| compound | system | method | remark | result |
|---|---|---|---|---|
| Mo at the Cu(111)/TiN(111) coincidence interface with Ti-terminated TiN | 0.66 nm² of interface per solute atom, surface cell ratio 4:3, relative rotation 30°, residual TiN strain -2.4% / -2.4% | r2SCAN | not checked against measurements; an idealized interface, with no sites tried inside the TiN; the conductor would break within itself first | free-surface segregation energy from a substitutional site in bulk Cu (negative if bound) (solute on the Cu fracture surface) 0.03 eV |
| Cr at the Cu(111)‖3C-SiC(111) coincidence interface, SiC being Si-terminated | 0.72 nm² of interface per solute atom, surface cell ratio 13:9, relative rotation 13.9°, residual SiC strain -1.4% / -1.4% | r2SCAN | not checked against measurements; an idealized interface, with no sites tried inside the SiC; the conductor would break within itself first | free-surface segregation energy from a substitutional site in bulk Cu (negative if bound) (solute on the Cu fracture surface) -0.10 eV |
| Cu(111)/double-layer graphene coincidence interface containing Pd | solute coverage of one atom per 0.66 nm², surface unit cells matched 12:13, relative rotation 16.1°, -1.5% and -1.5% strain on graphene | r2SCAN+rVV10 | not checked against measurements; an idealized interface, with no sites tried inside the graphene | free-surface segregation energy from a substitutional site in bulk Cu (negative if bound) (solute on the graphene fracture surface) 3.30 eV |
| Ta at the coincidence interface of Cu(111) with Ta-terminated trigonal Ta2N(0001) | 0.72 nm² of interface per solute atom, surface cell ratio 13:9, relative rotation 13.9°, residual Ta2N strain -1.2% / -1.2% | r2SCAN | not checked against measurements; an idealized interface, with no sites tried inside the Ta2N; the conductor would break within itself first | free-surface segregation energy from a substitutional site in bulk Cu (negative if bound) (solute on the Ta2N fracture surface) 0.26 eV |
| Y solute atom at the Σ3 (111) symmetric tilt grain boundary about [1-10] in fcc Cu | 1 solute atom per 0.66 nm² | r2SCAN | not checked against measurements | free-surface segregation energy from a substitutional site in bulk Cu (negative if bound) (solute at its most stable site on either fracture surface) -1.74 eV |
| Zn at the coincidence interface of Cu(111) with N-terminated wurtzite AlN(000-1) | one solute atom per 0.72 nm², matched at 13:9 surface cells, rotated by 13.9°, AlN strained by -2.2% and -2.2% | r2SCAN | not checked against measurements; an idealized interface, with no sites tried inside the AlN; the cell's two interfaces act on each other across the thin layer; the conductor would break within itself first; the fracture surfaces are metastable | free-surface segregation energy from a substitutional site in bulk Cu (negative if bound) (solute on the Cu fracture surface) -0.35 eV |
| As solute atom at a CSL interface of Cu(111) and Ru(0001) | 1 solute per 0.72 nm², 13:12 surface unit cell match, twist angle 16.1°, Ru strain -2.7% and -2.7% | r2SCAN | not checked against measurements; an idealized interface, with no sites tried inside the Ru; the conductor would break within itself first | free-surface segregation energy from a substitutional site in bulk Cu (negative if bound) (solute on the Cu fracture surface) -1.30 eV |
| Sc dopant at the coincident-lattice interphase boundary between Cu(111) and body-centred cubic Ta(110) | 1 solute per 0.78 nm², 14:10 surface unit cell match, twist angle 10.2°, Ta strain 3.1% and -2.7% | r2SCAN | not checked against measurements; an idealized interface, with no sites tried inside the Ta; the conductor would break within itself first | free-surface segregation energy from a substitutional site in bulk Cu (negative if bound) (solute on the Cu fracture surface) -0.51 eV |
| Ge at the Cu(111)/β-Si3N4(0001) coincidence interface | 0.50 nm² of interface per solute atom, surface cell ratio 9:1, relative rotation 0°, residual Si3N4 strain -0.3% / -0.3% | r2SCAN | not checked against measurements; an idealized interface, with no sites tried inside the Si3N4; the fracture surfaces are metastable; the conductor would break within itself first; holds only for this coverage, as the guest rebuilds the face; includes a transfer of charge that parted faces wouldn't have | free-surface segregation energy from a substitutional site in bulk Cu (negative if bound) (solute on the Si3N4 fracture surface) -0.39 eV |